First-principles data

r²SCAN gives the (11-20) surface of Ba2AuSi [R3m] (4.4 Å film) (remark: doubtful) an electronic DOS in a window of about ±0.2 eV centered on the Fermi energy of 0.631 states/eV per atom. r²SCAN predicts that a F substitutional on O (FO) (4-fold site) in pyrochlore Mn2O7Sb2 (1-in-28 replacement) (remark: not the ground state; doubtful: the moment doesn't fit the electron count, so bands are partly filled on this k-mesh) has a net magnetic moment of the simulation cell (spin only) of 40.06 Bohr magnetons and a maximum spin magnetic moment on a single atom of 4.446 Bohr magnetons.